{"formula": "gallium–scandium co-doped tetragonal ZrO2 (P42/nmc), on 6.25% and 6.25% of cation sites respectively, with 3.12% of O sites vacant as compensation", "case": "unstressed, disorder represented by a single Zr28Ga2Sc2O62 quasirandom cell", "xc": "r2SCAN+rVV10", "remark": "not checked against measurements", "Hill average of the bulk modulus, KH [GPa]": 206, "arithmetic mean of the Voigt and Reuss shear moduli [GPa]": 71}
{"formula": "polar orthorhombic (Pca2_1) Hf0.5Zr0.5O2, Y on 3.12% of cation sites, Sc on 3.12% of cation sites, compensating O vacancies on 1.56% of O sites", "case": "unstressed, disorder represented by a single Hf15Zr15YScO63 quasirandom cell", "xc": "HSE06", "remark": "not checked against measurements", "Hill average of the bulk modulus, KH [GPa]": 210, "arithmetic mean of the Voigt and Reuss shear moduli [GPa]": 106}
{"formula": "cation-codoped polar orthorhombic HfO2 containing Ga (12.5% of cation sites) and Nb (12.5% of cation sites)", "case": "unstressed, disorder represented by a single Hf24Ga4Nb4O64 quasirandom cell", "xc": "r2SCAN", "remark": "not checked against measurements; uncertain, as one strain is very soft", "Hill average of the bulk modulus, KH [GPa]": 102, "arithmetic mean of the Voigt and Reuss shear moduli [GPa]": 77}
{"formula": "polar orthorhombic (Pca21) Hf0.5Zr0.5O2 with Nb on 12.5% of the cation sites and compensating vacancies on 3.12% of the cation sites", "case": "stress-free, one quasi-random Zr14Hf13Nb4O64 cell", "xc": "HSE06", "remark": "not checked against measurements", "Hill average of the bulk modulus, KH [GPa]": 158, "arithmetic mean of the Voigt and Reuss shear moduli [GPa]": 97}
{"formula": "P42/nmc tetragonal HfO2, Eu on 12.5% of cation sites, compensating O vacancies on 3.12% of O sites", "case": "unstressed, disorder represented by a single Hf28Eu4O62 quasirandom cell", "xc": "r2SCAN+rVV10", "remark": "not checked against measurements; the tetragonal cell is distorted, and is tetragonal only on average", "Hill average of the bulk modulus, KH [GPa]": 214, "arithmetic mean of the Voigt and Reuss shear moduli [GPa]": 75}
{"formula": "monoclinic (P21/c) ZrO2 with Co on 9.38% of the cation sites and compensating vacancies on 4.69% of the O sites", "case": "stress-free, one quasi-random Zr29Co3O61 cell", "xc": "r2SCAN+rVV10", "remark": "not checked against measurements", "Hill average of the bulk modulus, KH [GPa]": 182, "arithmetic mean of the Voigt and Reuss shear moduli [GPa]": 80}
{"formula": "cation-codoped polar orthorhombic HfO2 containing Sc (12.5% of cation sites) and Nb (12.5% of cation sites)", "case": "unstressed, disorder represented by a single Hf24Sc4Nb4O64 quasirandom cell", "xc": "r2SCAN", "remark": "not checked against measurements", "Hill average of the bulk modulus, KH [GPa]": 200, "arithmetic mean of the Voigt and Reuss shear moduli [GPa]": 111}
{"formula": "Sc-substituted polar orthorhombic Hf0.75Zr0.25O2 with Sc on 6.25% of cation sites and 1.56% of the O sites vacant to compensate it", "case": "unstressed, disorder represented by a single Hf23Zr7Sc2O63 quasirandom cell", "xc": "r2SCAN+rVV10", "remark": "not checked against measurements", "Hill average of the bulk modulus, KH [GPa]": 222, "arithmetic mean of the Voigt and Reuss shear moduli [GPa]": 111}
{"formula": "polar orthorhombic (Pca21) ZrO2 with Mg on 3.12% of the cation sites and Mo on 3.12% of the cation sites", "case": "stress-free, one quasi-random Zr30MgMoO64 cell", "xc": "HSE06", "remark": "not checked against measurements", "Hill average of the bulk modulus, KH [GPa]": 167, "arithmetic mean of the Voigt and Reuss shear moduli [GPa]": 93}
{"formula": "K-substituted polar orthorhombic ZrO2 with K on 6.25% of cation sites and 4.69% of the O sites vacant to compensate it", "case": "unstressed, disorder represented by a single Zr30K2O61 quasirandom cell", "xc": "LDA", "remark": "not checked against measurements; a more distorted form of the stress-free polar phase is lower", "Hill average of the bulk modulus, KH [GPa]": 190, "arithmetic mean of the Voigt and Reuss shear moduli [GPa]": 91}
{"formula": "cation-codoped polar orthorhombic Hf0.5Zr0.5O2 containing Ga (3.12% of cation sites) and Ta (3.12% of cation sites)", "case": "unstressed, disorder represented by a single Hf15Zr15GaTaO64 quasirandom cell", "xc": "PBEsol", "remark": "not checked against measurements", "Hill average of the bulk modulus, KH [GPa]": 205, "arithmetic mean of the Voigt and Reuss shear moduli [GPa]": 104}
{"formula": "tetragonal (P42/nmc) Hf0.5Zr0.5O2 with Sb on 6.25% of the cation sites and compensating vacancies on 1.56% of the O sites", "case": "stress-free, one quasi-random Hf15Zr15Sb2O63 cell", "xc": "r2SCAN+rVV10", "remark": "not checked against measurements; the tetragonal cell is distorted, and is tetragonal only on average", "Hill average of the bulk modulus, KH [GPa]": 202, "arithmetic mean of the Voigt and Reuss shear moduli [GPa]": 64}
{"formula": "polar orthorhombic Hf0.5Zr0.5O2 containing Ge on 3.12% of cation sites and uncompensated V_O on 3.12% of O sites", "case": "unstressed, disorder represented by a single Zr16Hf15GeO62 quasirandom cell", "xc": "r2SCAN+rVV10", "remark": "not checked against measurements", "Hill average of the bulk modulus, KH [GPa]": 201, "arithmetic mean of the Voigt and Reuss shear moduli [GPa]": 104}
{"formula": "polar orthorhombic (Pca21) HfO2 with Lu on 6.25% of the cation sites and Nb on 6.25% of the cation sites", "case": "stress-free, one quasi-random Hf28Lu2Nb2O64 cell", "xc": "r2SCAN+rVV10", "remark": "not checked against measurements", "Hill average of the bulk modulus, KH [GPa]": 222, "arithmetic mean of the Voigt and Reuss shear moduli [GPa]": 117}
{"formula": "tetragonal (P42/nmc) Hf0.5Zr0.5O2 with Be on 6.25% of the cation sites and compensating vacancies on 3.12% of the O sites", "case": "stress-free, one quasi-random Hf15Zr15Be2O62 cell", "xc": "r2SCAN+rVV10", "remark": "not checked against measurements", "Hill average of the bulk modulus, KH [GPa]": 144, "arithmetic mean of the Voigt and Reuss shear moduli [GPa]": 35}
{"formula": "Ce-doped Pca21 ZrO2, 12.5% of cation sites, with (010)-layered dopants occupying adjacent cation planes in sequence", "case": "Zr28Ce4O64 supercell, zero stress", "xc": "r2SCAN", "remark": "not checked against measurements", "Hill average of the bulk modulus, KH [GPa]": 201, "arithmetic mean of the Voigt and Reuss shear moduli [GPa]": 96}
{"formula": "Co-substituted polar orthorhombic HfO2 with Co on 3.12% of cation sites and 1.56% of the O sites vacant to compensate it", "case": "unstressed, disorder represented by a single Hf31CoO63 quasirandom cell", "xc": "PBEsol", "remark": "not checked against measurements", "Hill average of the bulk modulus, KH [GPa]": 209, "arithmetic mean of the Voigt and Reuss shear moduli [GPa]": 105}
{"formula": "cation-codoped polar orthorhombic Hf0.5Zr0.5O2 containing La (6.25% of cation sites) and P (6.25% of cation sites)", "case": "unstressed, disorder represented by a single Hf14Zr14La2P2O64 quasirandom cell", "xc": "PBEsol", "remark": "not checked against measurements; the polar phase is strongly distorted; a more distorted form of the stress-free polar phase is lower; uncertain, as one strain is very soft", "Hill average of the bulk modulus, KH [GPa]": 136, "arithmetic mean of the Voigt and Reuss shear moduli [GPa]": 49}
{"formula": "Nd-substituted polar orthorhombic ZrO2 with Nd on 6.25% of cation sites and 1.56% of the O sites vacant to compensate it", "case": "unstressed, disorder represented by a single Zr30Nd2O63 quasirandom cell", "xc": "r2SCAN", "remark": "not checked against measurements", "Hill average of the bulk modulus, KH [GPa]": 192, "arithmetic mean of the Voigt and Reuss shear moduli [GPa]": 95}
{"formula": "monoclinic (P21/c) ZrO2 with Ge on 12.5% of the cation sites, the dopants successively filling adjacent cation planes perpendicular to the polar phase's b axis", "case": "Zr28Ge4O64 supercell, zero stress", "xc": "r2SCAN+rVV10", "remark": "not checked against measurements; the monoclinic phase is strongly distorted", "Hill average of the bulk modulus, KH [GPa]": 200, "arithmetic mean of the Voigt and Reuss shear moduli [GPa]": 88}
{"formula": "polar orthorhombic (Pca2_1) Hf0.5Zr0.5O2, Gd on 12.5% of cation sites, Ge on 6.25% of cation sites, compensating O vacancies on 3.12% of O sites", "case": "unstressed, disorder represented by a single Hf13Zr13Gd4Ge2O62 quasirandom cell", "xc": "r2SCAN+rVV10", "remark": "not checked against measurements", "Hill average of the bulk modulus, KH [GPa]": 198, "arithmetic mean of the Voigt and Reuss shear moduli [GPa]": 83}
{"formula": "Al,Ge-codoped m-ZrO2 (P21/c), 6.25% Al and 3.12% Ge per cation site, compensating V_O on 1.56% of O sites", "case": "unstressed, disorder represented by a single Zr29Al2GeO63 quasirandom cell", "xc": "r2SCAN+rVV10", "remark": "not checked against measurements", "Hill average of the bulk modulus, KH [GPa]": 205, "arithmetic mean of the Voigt and Reuss shear moduli [GPa]": 84}
{"formula": "Be-substituted polar orthorhombic HfO2 with Be on 9.38% of cation sites and 4.69% of the O sites vacant to compensate it", "case": "unstressed, disorder represented by a single Hf29Be3O61 quasirandom cell", "xc": "r2SCAN", "remark": "not checked against measurements; the polar phase is strongly distorted; a more distorted form of the stress-free polar phase is lower", "Hill average of the bulk modulus, KH [GPa]": 190, "arithmetic mean of the Voigt and Reuss shear moduli [GPa]": 86}
{"formula": "polar orthorhombic (Pca21) ZrO2 with La on 6.25% of the cation sites, Ti on 3.12% of the cation sites and compensating vacancies on 1.56% of the O sites", "case": "stress-free, one quasi-random Zr29La2TiO63 cell", "xc": "r2SCAN+rVV10", "remark": "not checked against measurements", "Hill average of the bulk modulus, KH [GPa]": 185, "arithmetic mean of the Voigt and Reuss shear moduli [GPa]": 93}
{"formula": "Be-substituted polar orthorhombic Hf0.5Zr0.5O2 with Be on 3.12% of cation sites and 1.56% of the O sites vacant to compensate it", "case": "unstressed, disorder represented by a single Zr16Hf15BeO63 quasirandom cell", "xc": "LDA", "remark": "not checked against measurements", "Hill average of the bulk modulus, KH [GPa]": 216, "arithmetic mean of the Voigt and Reuss shear moduli [GPa]": 105}
{"formula": "lanthanum–gadolinium co-doped tetragonal HfO2 (P42/nmc), on 6.25% and 6.25% of cation sites respectively, with 3.12% of O sites vacant as compensation", "case": "unstressed, disorder represented by a single Hf28La2Gd2O62 quasirandom cell", "xc": "r2SCAN+rVV10", "remark": "not checked against measurements; the tetragonal cell is distorted, and is tetragonal only on average", "Hill average of the bulk modulus, KH [GPa]": 213, "arithmetic mean of the Voigt and Reuss shear moduli [GPa]": 76}
{"formula": "monoclinic (P21/c) ZrO2 with La on 12.5% of the cation sites and Ta on 12.5% of the cation sites", "case": "stress-free, one quasi-random Zr24La4Ta4O64 cell", "xc": "r2SCAN+rVV10", "remark": "not checked against measurements", "Hill average of the bulk modulus, KH [GPa]": 132, "arithmetic mean of the Voigt and Reuss shear moduli [GPa]": 81}
{"formula": "cation-codoped polar orthorhombic ZrO2 containing Mg (3.12% of cation sites) and Nb (6.25% of cation sites)", "case": "unstressed, disorder represented by a single Zr29Nb2MgO64 quasirandom cell", "xc": "r2SCAN", "remark": "not checked against measurements", "Hill average of the bulk modulus, KH [GPa]": 193, "arithmetic mean of the Voigt and Reuss shear moduli [GPa]": 102}
{"formula": "polar orthorhombic (Pca2_1) ZrO2, Y on 3.12% of cation sites, Ga on 3.12% of cation sites, compensating O vacancies on 1.56% of O sites", "case": "unstressed, disorder represented by a single Zr30YGaO63 quasirandom cell", "xc": "r2SCAN", "remark": "not checked against measurements", "Hill average of the bulk modulus, KH [GPa]": 199, "arithmetic mean of the Voigt and Reuss shear moduli [GPa]": 94}
{"formula": "Al,Ce-codoped m-HfO2 (P21/c), 6.25% Al and 3.12% Ce per cation site, compensating V_O on 1.56% of O sites", "case": "unstressed, disorder represented by a single Hf29Al2CeO63 quasirandom cell", "xc": "r2SCAN+rVV10", "remark": "not checked against measurements", "Hill average of the bulk modulus, KH [GPa]": 191, "arithmetic mean of the Voigt and Reuss shear moduli [GPa]": 99}
{"formula": "Pr-substituted polar orthorhombic HfO2 with Pr on 6.25% of cation sites and 1.56% of the O sites vacant to compensate it", "case": "unstressed, disorder represented by a single Hf30Pr2O63 quasirandom cell", "xc": "HSE06", "remark": "not checked against measurements", "Hill average of the bulk modulus, KH [GPa]": 202, "arithmetic mean of the Voigt and Reuss shear moduli [GPa]": 105}
{"formula": "Tb-substituted polar orthorhombic HfO2 with Tb on 12.5% of cation sites and 3.12% of the O sites vacant to compensate it", "case": "unstressed, disorder represented by a single Hf28Tb4O62 quasirandom cell", "xc": "PBEsol", "remark": "not checked against measurements", "Hill average of the bulk modulus, KH [GPa]": 201, "arithmetic mean of the Voigt and Reuss shear moduli [GPa]": 86}